DFT results

HSE06 on r2SCAN geometries run on a-InGaZnO4 at a low density of 5.53 g/cm³, O atom (bonded to 2 In, 1 Ga and 1 Zn; 3.96 Å from the defect) at interstitial H (charge -1; as a hydroxyl; nearest metals Ga at 2.4 Å, In at 2.6 Å, In at 2.7 Å, Ga at 2.7 Å and Ga at 2.9 Å) (remark: such values missed their lab check; a learned potential made the glass; metals trap two of the electrons, and in HSE06 such forms are almost never as stable as charge +1) finished: oxygen-17 quadrupolar coupling C_Q = -3.03 MHz